First-principles data

Within DFT (r2SCAN), MgPbSn2Te4 in P2/m is found to have a lattice constant a of 7.718 Å, a lattice constant b of 4.479 Å and a lattice constant c of 7.771 Å. A niobium-on-manganese substitution (Nb_{Mn}) (next to 7 Al and 5 Mn) in gamma2-Mn5Al8 (1-in-10 replacement) was studied in hybrid DFT (HSE06) (remark: doubtful: it includes the strain energy of another functional's geometry), where its substitution energy equals -1.07 eV. A (010) slab of Sr2PdIn2 in C2/m (8.8 Å thin film) was studied in hybrid DFT (HSE06), where its calculated band gap equals 0.00 eV. Within DFT (r2SCAN), a neutral Ge interstitial in Hf3Ti2Ge3 in P63/mcm (32-atom cell) is found to have a largest shift of a host atom of 0.154 Å.